Computed values

Mg6Pd2AlGa (Pmm2) was studied in LAK, where its calculated band gap equals 0.0 eV.